Calculated properties

[r²SCAN+rVV10] Ge adatom on Ir(111): nearest-neighbor Ir distance at the saddle point of the minimum-barrier hop = 2.41 Å, saddle-point height over the outermost atom of the clean surface, lowest-energy hopping path = 2.00 Å, q_Bader at the saddle point of the easiest hop = 0.52 e, absolute Hirshfeld spin moment of the adatom at the saddle point of the easiest hop = 0.00 μ_B
[PBEsol on rescaled r²SCAN geometries] orthorhombic titanium disilicide (#63), O bound to the Ti vacancy, O next to 3 Si (remark: not checked against measurements): binding energy of interstitial oxygen to the vacancy excluding ZPE (positive for attraction) = 1.04 eV, trapping energy of interstitial oxygen at the vacancy (positive if trapping is favourable, including r2SCAN zero-point energy) = 1.05 eV
[optB88-vdW//rev-vdW-DF2] the reaction NbCl5* + SiI3* → NbCl4* + SiClI3* on Si-terminated NbSi2(10-12) (remark: the same calculation in rev-vdW-DF2 missed its lab check; a lower path, on which other bonds change too, may exist; further bonds break past the saddle): E_TS − E_IS, with the reactants adsorbed separately as the initial state = 0.95 eV
[ωB97M-V//PBE0-D3(BJ) in PySCF] gas-phase reaction ZnCl(O2CH) → ZnHCl + CO2 (remark: not checked against measurements): molar enthalpy of reaction, Δ_rH_m, at 298 K = 58.9 kJ mol⁻¹
[r²SCAN on HSE06 geometries] monoclinic indium gallium zinc oxide (#10), complex formed by a nitrogen substitutional on oxygen and a silicon substitutional on gallium (N_O–Si_Ga), Ga and Zn ordered in rows, charge +1, spin 1/2, on the O site with 2 Ga and 2 Zn at a mean 2.03 Å, about C1 symmetry, nucleus: N with 1 Si at 1.76 Å, 1 Ga at 1.99 Å and 1 Zn at 2.04 Å, part of the defect and with the most spin: ¹⁴N NQCC = 3.98 MHz, spin density integrated over the atom's Voronoi cell = 0.794 electrons
[scalar-relativistic r²SCAN] isolated neutral Te–Bi diatomic system, lowest electronic state found: energy of the next electron configuration found above the lowest at 1.1 Å separation = 0.91 eV
[LDA] polar orthorhombic (Pca21) Hf0.5Zr0.5O2 with Al on 12.5% of the cation sites and Nb on 12.5% of the cation sites, stress-free, one quasi-random Hf12Zr12Al4Nb4O64 cell, single domain, axis 1 the long one and 3 along the polarization as counted from fluorite (remark: not checked against measurements): stiffness tensor element c11 = 315 GPa, stiffness tensor element c22 = 367 GPa, stiffness tensor element c33 = 366 GPa, stiffness tensor element c23 = 123 GPa, stiffness tensor element c13 = 84 GPa, stiffness tensor element c12 = 118 GPa
[rev-vdW-DF2] elementary step CNH* + * → NH* + C* on Mo(321) (remark: this method missed its lab check): E_a from the adsorbed reactant = 0.77 eV
[harmonic transition-state theory on rev-vdW-DF2] AlCl2F(a) → AlCl2(a) + F(a) on IrAl(110)-Al/Ir (remark: this method missed its lab check on barriers; the saddle is mainly another motion than the bond's breaking): log10 of the rate constant of the forward reaction in s⁻¹ at 200 °C = 1.1, log10 of the rate constant of the forward reaction in s⁻¹ at 300 °C = 3.2, log10 of the rate constant of the forward reaction in s⁻¹ at 400 °C = 4.7, 300 °C reverse rate constant per site at unit coverages, log10(k/s⁻¹) = 8.8, common logarithm of the reaction probability per molecule striking the surface from the gas at 300 °C = 0.0
[B3LYP-D4/C-PCM] second transition state in the aqueous cleavage of the Si-O bond of Si(CH3)3-OH (a cluster model of a low-k organosilicate) by F⁻, 3 further explicit waters, etchant at 1 mol/L, associative path; at this point: Si-O breaks: d(Si–O) for the bond to the leaving group = 2.817 Å, magnitude of the unstable-mode frequency = 88 cm-1
[scalar-relativistic r²SCAN] isolated neutral Ni–W diatomic system, lowest electronic state found, classical scattering by the repulsive part of the potential, by centre-of-mass energy (remark: not checked against measurements): diffusion cross section at 100 eV = 3.99 Å², diffusion cross section at 300 eV = 2.64 Å², diffusion cross section at 1000 eV = 1.56 Å², diffusion cross section at 3000 eV = 0.881 Å²
[rev-vdW-DF2] Al(CH3)Cl2(a) → AlCl2(a) + CH3(a), Al3Sc(111), Al/Sc termination: stretched Al-C bond length in the TS geometry (bond breaking) = 2.42 Å, magnitude of the imaginary vibrational wavenumber at the saddle point, slab kept rigid = 156 cm-1, total net Bader charge of the adsorbed species in the TS geometry = -1.24 e, zero-point energy correction to the forward activation energy = -0.03 eV
[transition-state theory on ωB97M-V//r²SCAN+rVV10 with a CCSD(T) cluster correction] H-covered 4H-SiC(000-1) with bilayer steps, reaction SiH4(g) + H* → SiH3* + H2(g) (exchange with a surface group; the molecule's Si atom gives one of its own H atoms to the leaving group, and takes the surface's) at a surface Si atom at a step's edge, 2.62 nm² cell (remark: not checked against measurements): base-10 logarithm of the per-site rate (s⁻¹, per free site) of barrier crossing from the gas at 1 Torr and 1100 °C = -2.8, base-10 logarithm of the per-site rate (s⁻¹, per free site) of barrier crossing from the gas at 1 Torr and 1350 °C = -1.4, base-10 logarithm of the per-site rate (s⁻¹, per free site) of barrier crossing from the gas at 1 Torr and 1600 °C = -0.4
[PBEsol + dilute-defect thermodynamics] hexagonal WAl5 (#182), tungsten-on-aluminum antisite defect (W_Al), the 2b Al site (remark: not checked against measurements): low-temperature effective formation energy at exact stoichiometry = 1.47 eV
[r²SCAN on r²SCAN+rVV10 geometries] a free-standing (-201) film of 6 cation layers cut from β (C2/m) Ga2O3, indexed on a 12.2 × 3.0 × 5.8 Å cell, 2×1 cell, with 1 H2O taken up on each face per 45 Å² cell (remark: not checked against measurements; sensitive to the arrangement of H): magnitude of the vacuum-level step across the film = 0.01 eV
[r²SCAN+rVV10] Si(111), with one H on each top Si atom, etch step (*Si)SiH(OH)2 + HF(g) → *SiH + SiHF(OH)2(g) (HF breaking the last Si-Si back bond), 1.15 nm² cell (remark: this method missed its lab check on barriers): forward barrier from the adsorbed state = 1.51 eV, saddle-point energy relative to the separated-reactant asymptote = 1.00 eV, energy barrier for the back reaction from the adsorbed product complex = 2.62 eV